At the DD-PBE0 on HSE06 geometries level, a nearest-neighbor Li<sub>i</sub>–Ti<sub>Hf</sub> pair in monoclinic HfO<sub>2</sub> (charge -1, spin 1, about C1 symmetry, nucleus: Ti with 7 O at 2.09 to 2.38 Å and 1 Li at 2.31 Å, part of the defect and with the most spin) shows a N↑ − N↓ in the atom's Voronoi cell of 1.568 electrons.
According to r2SCAN on HSE06 geometries, a nearest-neighbor Ti<sub>Si</sub>–N<sub>C</sub> pair in 4H-SiC (4H polytype, charge 0, spin 1/2, on the hexagonal site of C and the quasi-cubic site of Si, about Cs symmetry, nucleus: C with 3 Si at 1.85 Å and 1 Ti at 2.13 Å, 2.13 Å from the atom with the most spin) has a N↑ − N↓ in the atom's Voronoi cell of 0.016 electrons.